First-principles data

α-cristobalite SiO₂(101) with a single-silanol surface concentration of 4.9 × 10¹⁴ cm⁻², reaction O-GaMe2* + N2O → O-GaMe(OMe)* + N2 (oxidant's insertion; following O-H* + GaMe3 → O-GaMe2* + CH4; the grafted Ga is bonded to one O and one OH of the surface), periodic cell with a 1.63 nm² cross section / RPBE//r²SCAN+rVV10 (remark: not checked against measurements) / activation barrier (from the adsorbed state): 2.08 eV / transition-state energy (relative to the separated reactants): 2.17 eV / reverse barrier (from the adsorbed products): 4.55 eV / overall barrier (largest rise from any state to a later one, desorption included): 2.17 eV